Q: What does SevenNet-l3i5 (machine-learned potential) give for GeNiTi half-Heusler (+1.6% uniaxial strain along [111])?
A: The mean atomic volume is 14.9 Å3/atom.

Q: What does rSCAN give for AlLaNi [P-6m2]?
A: The mean atomic volume is 21.9 Å3/atom.

Q: What does r2SCAN give for Al<sub>6</sub>CuRu<sub>2</sub> [C2/m]?
A: The mean atomic volume is 13.8 Å3/atom.

Q: What does PET-OMat-S (machine-learned potential) give for FeNi2Au [R-3m]?
A: The mean atomic volume is 13.1 Å3/atom.

Q: What does SevenNet-l3i5 (machine-learned potential) give for Ti2N2Se [P63/mmc]?
A: The mean atomic volume is 13.0 Å3/atom.

Q: What does r2SCAN give for AgF<sub>6</sub>KLi [P-31c]?
A: The mean atomic volume is 15.3 Å3/atom.

Q: What does MACE-MPA-0 (machine-learned potential) give for Al<sub>8</sub>CoNi<sub>4</sub>Pt [P2/m]?
A: The mean atomic volume is 13.6 Å3/atom.

Task: estimate the r2SCAN result for La4GePTe2 [Cmmm].
Answer: mean atomic volume 31.9 Å3/atom